DFT results

1. gaseous P(SH)2, name: bis(sulfanyl)phosphorus: binary-encounter-Bethe (BEB) theory on Hartree-Fock orbitals with an ωB97M-V threshold (remark: not checked against measurements) total electron-impact ionization cross section at 50 eV 11.5 Å², total electron-impact ionization cross section at 70 eV 11.5 Å², total electron-impact ionization cross section at 100 eV 10.7 Å², total electron-impact ionization cross section at 200 eV 7.90 Å², total electron-impact ionization cross section at 500 eV 4.38 Å², total electron-impact ionization cross section at 1000 eV 2.59 Å²
2. gaseous SnH2(NH2), name: amidodihydridotin: binary-encounter-Bethe (BEB) theory on Hartree-Fock orbitals with an ωB97M-V threshold (remark: not checked against measurements) total electron-impact ionization cross section at 50 eV 7.49 Å², total electron-impact ionization cross section at 70 eV 7.56 Å², total electron-impact ionization cross section at 100 eV 7.07 Å², total electron-impact ionization cross section at 200 eV 5.32 Å², total electron-impact ionization cross section at 500 eV 3.00 Å², total electron-impact ionization cross section at 1000 eV 1.78 Å²
3. gaseous Ru(MeCp), name: (methylcyclopentadienyl)ruthenium: binary-encounter-Bethe (BEB) theory on Hartree-Fock orbitals with an ωB97M-V threshold (remark: not checked against measurements; Hartree-Fock's electronic state may differ from DFT's) total electron-impact ionization cross section at 50 eV 19.8 Å², total electron-impact ionization cross section at 70 eV 20.7 Å², total electron-impact ionization cross section at 100 eV 20.0 Å², total electron-impact ionization cross section at 200 eV 15.9 Å², total electron-impact ionization cross section at 500 eV 9.35 Å², total electron-impact ionization cross section at 1000 eV 5.67 Å²
4. gaseous Ga(Me-amd), name: (N,N'-dimethylacetamidinato)gallium: binary-encounter-Bethe (BEB) theory on Hartree-Fock orbitals with an ωB97M-V threshold (remark: not checked against measurements) total electron-impact ionization cross section at 50 eV 16.2 Å², total electron-impact ionization cross section at 70 eV 17.2 Å², total electron-impact ionization cross section at 100 eV 16.8 Å², total electron-impact ionization cross section at 200 eV 13.5 Å², total electron-impact ionization cross section at 500 eV 8.14 Å², total electron-impact ionization cross section at 1000 eV 5.03 Å²
5. gaseous TaEtCl2, name: dichloro(ethyl)tantalum: binary-encounter-Bethe (BEB) theory on Hartree-Fock orbitals with an ωB97M-V threshold (remark: not checked against measurements; Hartree-Fock's electronic state may differ from DFT's; a ground state's spin is unsure) total electron-impact ionization cross section at 50 eV 15.7 Å², total electron-impact ionization cross section at 70 eV 16.4 Å², total electron-impact ionization cross section at 100 eV 15.8 Å², total electron-impact ionization cross section at 200 eV 12.3 Å², total electron-impact ionization cross section at 500 eV 7.14 Å², total electron-impact ionization cross section at 1000 eV 4.31 Å²
6. gaseous Ir(C5Me5)(CO)2, name: dicarbonyl(pentamethylcyclopentadienyl)iridium: binary-encounter-Bethe (BEB) theory on Hartree-Fock orbitals with an ωB97M-V threshold (remark: not checked against measurements; Hartree-Fock's electronic state may differ from DFT's) total electron-impact ionization cross section at 50 eV 30.7 Å², total electron-impact ionization cross section at 70 eV 33.1 Å², total electron-impact ionization cross section at 100 eV 32.7 Å², total electron-impact ionization cross section at 200 eV 26.6 Å², total electron-impact ionization cross section at 500 eV 15.9 Å², total electron-impact ionization cross section at 1000 eV 9.70 Å²
7. gaseous P(NH2)2, name: diamidophosphorus: binary-encounter-Bethe (BEB) theory on Hartree-Fock orbitals with an ωB97M-V threshold (remark: not checked against measurements) total electron-impact ionization cross section at 50 eV 8.48 Å², total electron-impact ionization cross section at 70 eV 8.83 Å², total electron-impact ionization cross section at 100 eV 8.50 Å², total electron-impact ionization cross section at 200 eV 6.65 Å², total electron-impact ionization cross section at 500 eV 3.86 Å², total electron-impact ionization cross section at 1000 eV 2.33 Å²
8. gaseous Mo(CO)4(PMe3), name: tetracarbonyl(trimethylphosphine)molybdenum: binary-encounter-Bethe (BEB) theory on Hartree-Fock orbitals with an ωB97M-V threshold (remark: not checked against measurements; Hartree-Fock's electronic state may differ from DFT's) total electron-impact ionization cross section at 50 eV 25.7 Å², total electron-impact ionization cross section at 70 eV 27.8 Å², total electron-impact ionization cross section at 100 eV 27.5 Å², total electron-impact ionization cross section at 200 eV 22.5 Å², total electron-impact ionization cross section at 500 eV 13.5 Å², total electron-impact ionization cross section at 1000 eV 8.27 Å²